DFT results

We ran r²SCAN+rVV10 on Sn6PoSe5 (C2/m) and found that its heat of formation is -0.4 eV/atom.
We ran r²SCAN+rVV10 on rhombohedral K4Ce3BiSe8 (R-3m) and found that its heat of formation is -1.8 eV/atom.